Computed values

Pt2CuAl4 [I4/mmm] | r²SCAN | C44 61.16 GPa | polycrystalline Poisson's ratio ν (Hill average) 0.289 | isotropic aggregate V_P 4.989 km s⁻¹ | polycrystalline transverse sound velocity 2.717 km s⁻¹ | Θ_D (elastic) 366.6 K
YIr2In [P63/mmc] | MACE-MPA-0 (machine-learned potential) | C44 52.11 GPa | polycrystalline Poisson's ratio ν (Hill average) 0.358 | isotropic aggregate V_P 3.888 km s⁻¹ | polycrystalline transverse sound velocity 1.827 km s⁻¹ | Θ_D (elastic) 225.5 K
RhAl3 [P63/mmc] | SevenNet-l3i5 (machine-learned potential) | C44 10.58 GPa | polycrystalline Poisson's ratio ν (Hill average) 0.433 | isotropic aggregate V_P 5.646 km s⁻¹ | polycrystalline transverse sound velocity 1.942 km s⁻¹ | Θ_D (elastic) 263.9 K
Mo2Co3Si [P63/mmc], on the lattice of Mn2Co3Si | r²SCAN | C44 121.3 GPa | polycrystalline Poisson's ratio ν (Hill average) 0.258 | isotropic aggregate V_P 7.039 km s⁻¹ | polycrystalline transverse sound velocity 4.020 km s⁻¹ | Θ_D (elastic) 578.3 K
CaPbTe2 [P4/mmm], on the lattice of CaSnTe2 | vdW-DF-cx (remark: doubtful: the differences between the cells may be largely numerical noise or rounding) | C44 9.07 GPa
Sc3Ru2Ga [P4/mmm] | MACE-MPA-0 (machine-learned potential) | C44 54.97 GPa | polycrystalline Poisson's ratio ν (Hill average) 0.269 | isotropic aggregate V_P 5.386 km s⁻¹ | polycrystalline transverse sound velocity 3.030 km s⁻¹ | Θ_D (elastic) 388.0 K
SrCuBr4 [I4/mcm] | SevenNet-0 (machine-learned potential) | C44 2.78 GPa | polycrystalline Poisson's ratio ν (Hill average) 0.390 | isotropic aggregate V_P 2.817 km s⁻¹ | polycrystalline transverse sound velocity 1.198 km s⁻¹ | Θ_D (elastic) 129.1 K
MgHg3S4 [P-43m] | GGA-PBEsol | C44 24.12 GPa | polycrystalline Poisson's ratio ν (Hill average) 0.376 | isotropic aggregate V_P 3.571 km s⁻¹ | polycrystalline transverse sound velocity 1.591 km s⁻¹ | Θ_D (elastic) 183.4 K
Zr3Fe2Rh [P4/mmm] | SevenNet-l3i5 (machine-learned potential) | C44 0.90 GPa | polycrystalline Poisson's ratio ν (Hill average) 0.466
Zn2SnSe4 [I-4] | MACE-MPA-0 (machine-learned potential) | C44 26.65 GPa | polycrystalline Poisson's ratio ν (Hill average) 0.259 | isotropic aggregate V_P 3.466 km s⁻¹ | polycrystalline transverse sound velocity 1.978 km s⁻¹ | Θ_D (elastic) 218.7 K
AuCu2Al [P4/mmm] | MACE-MPA-0 (machine-learned potential) | C44 64.84 GPa | polycrystalline Poisson's ratio ν (Hill average) 0.351 | isotropic aggregate V_P 4.415 km s⁻¹ | polycrystalline transverse sound velocity 2.116 km s⁻¹ | Θ_D (elastic) 293.9 K
Hf2Ni2GaBi [P-4m2], on the lattice of Hf2Pt2GaBi | PET-OMat-S+D3(BJ) (machine-learned potential) | C44 50.86 GPa | polycrystalline Poisson's ratio ν (Hill average) 0.184 | isotropic aggregate V_P 3.699 km s⁻¹ | polycrystalline transverse sound velocity 2.302 km s⁻¹ | Θ_D (elastic) 274.9 K
Mo2AuSe4 [Fd-3m], on the lattice of Cr2AuSe4 | r²SCAN | C44 20.22 GPa | maximum spin magnetic moment on a single atom 2.098 μB | polycrystalline Poisson's ratio ν (Hill average) 0.454 | isotropic aggregate V_P 4.097 km s⁻¹ | polycrystalline transverse sound velocity 1.185 km s⁻¹ | Θ_D (elastic) 144.7 K
Mn2Fe2PtNi3 [I4mm] | PET-OMat-S (machine-learned potential) | C44 102.6 GPa | polycrystalline Poisson's ratio ν (Hill average) 0.292 | isotropic aggregate V_P 4.788 km s⁻¹ | polycrystalline transverse sound velocity 2.596 km s⁻¹ | Θ_D (elastic) 372.4 K
RuIr2Si2 [P-3m1] | PET-OMat-S (machine-learned potential) | C44 105.0 GPa | polycrystalline Poisson's ratio ν (Hill average) 0.335 | isotropic aggregate V_P 5.176 km s⁻¹ | polycrystalline transverse sound velocity 2.577 km s⁻¹ | Θ_D (elastic) 354.6 K
RuCo3Cu [R3m] | PET-OMat-S (machine-learned potential) | C44 77.15 GPa | polycrystalline Poisson's ratio ν (Hill average) 0.290 | isotropic aggregate V_P 5.700 km s⁻¹ | polycrystalline transverse sound velocity 3.099 km s⁻¹ | Θ_D (elastic) 451.6 K
SnZnSe2 [P3m1] | PET-OMAD-S+D3(BJ) (machine-learned potential) | C44 10.84 GPa | polycrystalline Poisson's ratio ν (Hill average) 0.307
TiV2Mn [Fm-3m] | DFT-LDA | C44 30.18 GPa | polycrystalline Poisson's ratio ν (Hill average) 0.393 | isotropic aggregate V_P 6.355 km s⁻¹ | polycrystalline transverse sound velocity 2.669 km s⁻¹ | Θ_D (elastic) 388.9 K
MgScHf [I4mm] | MACE-MPA-0 (machine-learned potential) | C44 59.04 GPa | polycrystalline Poisson's ratio ν (Hill average) 0.253 | isotropic aggregate V_P 4.349 km s⁻¹ | polycrystalline transverse sound velocity 2.502 km s⁻¹ | Θ_D (elastic) 291.7 K
ScAsS [P4/nmm] | GGA-PBEsol | C44 26.97 GPa | polycrystalline Poisson's ratio ν (Hill average) 0.280 | isotropic aggregate V_P 6.031 km s⁻¹ | polycrystalline transverse sound velocity 3.331 km s⁻¹ | Θ_D (elastic) 424.7 K
RbK5As2 [P3m1] | GGA-PBEsol | C44 5.18 GPa | polycrystalline Poisson's ratio ν (Hill average) 0.297 | isotropic aggregate V_P 3.072 km s⁻¹ | polycrystalline transverse sound velocity 1.652 km s⁻¹ | Θ_D (elastic) 164.2 K
CrCu2ZnN [P4/mmm] | SevenNet-0 (machine-learned potential) | C44 28.09 GPa | polycrystalline Poisson's ratio ν (Hill average) 0.406 | isotropic aggregate V_P 5.079 km s⁻¹ | polycrystalline transverse sound velocity 2.018 km s⁻¹ | Θ_D (elastic) 299.4 K
zinc indium selenide (ZnIn2Se4) [R3m] | SevenNet-0+D3(BJ) (machine-learned potential) | C44 4.33 GPa | polycrystalline Poisson's ratio ν (Hill average) 0.392
MgCd2Hg2Se5 [R3m] | PET-OMat-S+D3(BJ) (machine-learned potential) | C44 12.08 GPa | polycrystalline Poisson's ratio ν (Hill average) 0.369 | isotropic aggregate V_P 3.302 km s⁻¹ | polycrystalline transverse sound velocity 1.507 km s⁻¹ | Θ_D (elastic) 165.6 K